RPBE against the same mixture predicts that LiTi3O5 (Cm) (compare: mixture) has an energy in RPBE above the mixture of its competing phases of 49 meV per atom.

RPBE against the same mixture gives tetragonal AsIrLa (I41md) (compare: mixture) an energy in RPBE above the mixture of its competing phases of 35 meV per atom.

RPBE against the same mixture gives monoclinic CsH8Tc (Cc) (compare: mixture) an energy in RPBE above the mixture of its competing phases of 86 meV per atom.

RPBE against the same mixture gives orthorhombic PRhTa (Pnma) (compare: mixture) an energy in RPBE above the mixture of its competing phases of 29 meV per atom.

RPBE against the same mixture gives rhombohedral BNiO3 (R-3) (compare: mixture) an energy in RPBE above the mixture of its competing phases of 56 meV per atom.

RPBE against the same mixture gives Rb3K5Be8O12 (Pm) (compare: mixture) an energy in RPBE above the mixture of its competing phases of -10 meV per atom.

RPBE against the same mixture predicts that tetragonal H5Hf2SiW2 (P4/nmm) (compare: mixture) has an energy in RPBE above the mixture of its competing phases of 53 meV per atom.

RPBE against the same mixture gives orthorhombic ClNTa (Pmmn) (compare: mixture) an energy in RPBE above the mixture of its competing phases of 58 meV per atom.

RPBE against the same mixture gives LiOCN (R3m) (compare: mixture) an energy in RPBE above the mixture of its competing phases of 117 meV per atom.

RPBE against the same mixture gives rhombohedral Ir3RhS6 (R3) (compare: mixture) an energy in RPBE above the mixture of its competing phases of -12 meV per atom.

RPBE against the same mixture predicts that trigonal CaCl6LiRh (P-31c) (compare: mixture) has an energy in RPBE above the mixture of its competing phases of 59 meV per atom.

RPBE against the same mixture predicts that orthorhombic AsFeTa (Pnma) (compare: mixture) has an energy in RPBE above the mixture of its competing phases of 4 meV per atom.